DFT results

Formula	Symmetry	Case	Functional	Remark	Electron effective mass [m_0]
trigonal Cd₂Be₄Se₃Te₃	No. 156	-	r2SCAN meta-GGA	-	0.20
orthorhombic Ge₂N₂O	No. 36	uniaxial [010] strain of +2%, laterally clamped	mBJ	-	0.38
triclinic C₆H₄BrNO₂	No. 1	under 2 GPa	GLLB-SC	-	3.92
triclinic K₂Au₄AsP	No. 1	-	r2SCAN meta-GGA	-	0.40
monoclinic La₂Ti₂SiO₉	No. 12	-	r2SCAN meta-GGA	doubtful	2.34
LiAlSe2	I-42d	-2.4% uniaxial strain along [100]	DFT-LDA	-	0.38
monoclinic C₅H₅FAtN	No. 11	-	r²SCAN+D4	doubtful	2.12
monoclinic C₃H₉ClSi	No. 11	under 2 GPa	r²SCAN+D3(BJ)	-	1.08
trigonal CaBi₂O₆	No. 162	-	HSE06 hybrid DFT	-	0.37
Mg2AuInS4	I-42m	-	r2SCAN meta-GGA	-	0.20
tetragonal Na₂TeO₄	No. 139	-	GGA-PBEsol	-	0.48
tetragonal Ca₃AsBrCl₂	No. 123	-	r2SCAN meta-GGA	-	0.42
rhombohedral Ga₇PAs₆	No. 160	fixed Al₇PAs₆ cell	r2SCAN meta-GGA	-	0.06
tetragonal CIN	No. 129	-	HSE06+D3	-	1.21
monoclinic MgPb₃S₄	No. 12	+2% biaxial strain parallel to (001), zero out-of-plane strain	HSE06 hybrid DFT	-	0.27
orthorhombic Li₅NBr₂	No. 71	-	LAK	-	0.39